* (100) Pr3AlN surface (space group #221), Pr2N termination above PrAl and, on the other side, PrAl termination above Pr2N: r2SCAN+rVV10 mean surface energy γ 1.14 J/m^2, mean direction-averaged surface stress (tensile positive) 1.1 N/m